Simulation summary

r²SCAN gives Pt6GaSn (space group P4/mmm, no. 123) a shear modulus of 75.1 GPa, a Young's modulus of 203 GPa, a Poisson ratio of 0.35, a density of 18.1 g/cm³, a hydrostatic bulk modulus of 230 GPa and a universal anisotropy index of 0.09.
r2SCAN+rVV10 predicts that AgMn2Te4 (space group Fd-3m, no. 227) has a states at the Fermi level per eV per atom of its element (Ag 4d) of 0.11, a states at the Fermi level per eV per atom of its element (Mn 3d) of 0.24, a states at the Fermi level per eV per atom of its element (Te 5s) of 0.014 and a states at the Fermi level per eV per atom of its element (Te 5p) of 0.55.